Computed values

Calculations on trigonal CaI$_2$(0001)/orthorhombic Sr$_3$P$_4$(010) with r²SCAN+rVV10 with HSE06 band edges yield a VBO (CaI$_2$ − Sr$_3$P$_4$) of -3.09 eV and a CBO (CaI$_2$ − Sr$_3$P$_4$) of -0.308 eV.